Calculated properties

compound  space group  system  functional  result
CH8N4O4Se  P-1  on the lattice of CH8N4O4S  HSE06+BSE  lowest direct exciton binding energy 2.375 eV; lowest dipole-allowed exciton energy 5.085 eV; refractive index at 589 nm including excitonic effects 1.711
calcium metaborate  I4/m, tetragonal  -  PBEsol+D3(BJ)  CBM effective mass 1.37 m_0